Simulation summary

With DD-PBE0 on HSE06 geometries, we obtain for vanadium on the Al site in wurtzite AlN (charge 0, spin 1, about C3v symmetry, nucleus: V with 4 N at 1.96 to 2.01 Å, part of the defect and with the most spin) (remark: not checked against measurements) a vanadium-51 quadrupolar coupling C_Q of -0.12 MHz.
Calculations on vanadium on the Si site in beta-SiC (3C polytype, charge 0, spin 1/2, about D2d symmetry, nucleus: V with 4 C at 1.96 Å, part of the defect and with the most spin) with DD-PBE0 on HSE06 geometries (remark: not checked against measurements) yield a vanadium-51 quadrupolar coupling C_Q of -7.13 MHz.